When one Pd atom on free-standing monolayer h-BN with a divacancy is calculated with rev-vdW-DF2 on r2SCAN+rVV10 geometries (remark: not checked against measurements; leaving the opening costs more), the activation energy for penetration of the sheet from the site where it lands is 0.80 eV.